First-principles data

compound	system	theory	remark	segregation energy at the most stable site, relative to the most stable site in bulk Rh (negative = bound) [eV]
Mg at the Σ3(112)[1-10] symmetric tilt GB in fcc Rh	GB solute coverage = 1.41 atoms nm⁻²	r²SCAN	this method missed its lab check	-0.17